Simulation summary

compound, symmetry, system, functional, remark, defect formation enthalpy ΔH_f [eV]
In4Ga3BP8, P2, "neutral oxygen interstitial, 32-atom cell, from the pure elements", HSE06, doubtful: it includes the strain energy of another functional's geometry, -2.1
Zr5Ag, P4/mmm, "neutral hydrogen interstitial, 24-atom cell, Ag-rich", LDA, doubtful: it includes the strain energy of another functional's geometry, -1.0